We ran r²SCAN molecular dynamics on a primary knock-on antimony atom in antimony telluride (Sb₂Te₃) (tetradymite, 6 Te neighbours, 140 atoms, 0 K, r2SCAN+rVV10 lattice, kick direction [-0.49 -0.51 1 -0.26], 24° off the nearest bond, impact parameter 1.3 Å at the Te atom 2.9 Å downstream) (remark: not checked against measurements) and found that its threshold displacement energy (for any lasting damage) is 12.5 eV.
We ran B3LYP-D4/C-PCM on the second transition state in the aqueous oxidation of the Si-Ge bond of Si(OH)-Ge at a corner of a ten-atom cage cut from silicon and capped with H, as on a (111) face, with Si elsewhere (a cluster model of SiGe) by H2O2 (3 further explicit waters, etchant at 1 mol/L, multistep oxidation; at this point: H transfer) and found that its Si-Ge distance (bond to the leaving group) is 2.622 Å and its magnitude of the imaginary frequency is 566 cm-1.
We ran ωB97M-V//r²SCAN+rVV10 on the reaction Ga* + 3 F* + TMEDA(g) → GaF3(TMEDA)(g) (TMEDA = tetramethylethylenediamine) at the added Ga atom (originally bonded to 6 F) on GaF₃(011̄2) with a single GaF₃ unit added (cell area 2.01 nm²) (remark: not checked against measurements) and found that its overall reaction energy per atom removed is 0.54 eV.
We ran RPBE on a supported manganese cluster of 5 atoms on uncovered CoSi₂(111) (Si-Co-Si trilayer-terminated) (unreacted with the surface) (remark: the same calculation in r2SCAN+rVV10 missed its lab check; the heaped form may be barely stable, or a saddle; the flat form isn't level) and found that its energy of the heaped or upright form less the flat-lying form is 2.16 eV.
When an H atom (of a hydroxyl; nearest O at 0.978 and 1.97 Å; its O has In at 2.15 Å (which has 6 O), In at 2.20 Å (6 O), In at 2.29 Å (6 O)) at interstitial H (charge -1; as a hydroxyl; nearest metals In at 2.6 Å, In at 2.7 Å, In at 2.7 Å, In at 2.7 Å and In at 2.9 Å) in In₂O₃ with an amorphous structure is calculated with r2SCAN (remark: such values missed their lab check, which had only other elements; a learned potential made the glass; it may ionize in a larger cell; metals trap two of the electrons, and in HSE06 such forms are almost never as stable as charge +1), the quadrupole coupling C_Q of ²H is 0.251 MHz and the field-gradient asymmetry η is 0.08.
We ran HSE06 ΔSCF on r²SCAN geometries on a Ga atom (neighbours O at 1.83, 1.83, 1.87 and 1.90 Å; nearest metal Ga at 2.89 Å; 3.46 Å from the defect) at interstitial H (charge +1; as a hydroxyl; nearest metals Ga at 2.3 Å, Ga at 2.4 Å, Ga at 2.6 Å, Zn at 2.6 Å and Ga at 3.1 Å) in amorphous gallium-zinc oxide (5:1 Ga:Zn) (remark: not checked against measurements; a learned potential made the glass; without the cell's charged background, about 0.2 eV higher per unit of positive charge) and found that its core-level Ga 2p binding-energy shift (relative to its element's mean in the defect-free film) is 0.68 eV.
When the band of the antisymmetric C-H stretch of CH3 bonded to three Ru (2 modes per cell) at the reacting site after the step NMe2* → NMe* + CH3* (earlier: NMe2 is adsorbed alone) on clean (0001) surface of ruthenium (simulation cell of 1.0 nm²) is calculated with rev-vdW-DF2 (remark: such values missed their lab check in r2SCAN+rVV10; the product may have lower forms), the harmonic wavenumber (intensity-weighted mean) is 2755 cm-1.
We ran HSE06 on r²SCAN+rVV10 geometries on polar orthorhombic (Pca21) Hf0.5Zr0.5O2 with Sr on 3.12% of the cation sites and compensating vacancies on 1.56% of the O sites (clamped to the polar phase's (001) plane at 0% biaxial strain, in its own lowest orientation, one quasi-random Zr16Hf15SrO63 cell) (remark: not checked against measurements) and found that its highest filled level relative to the polar Pca21 film's (aligned at the anions) is 0.00 eV and its lowest empty level relative to the polar Pca21 film's (aligned at the anions) is 0.00 eV.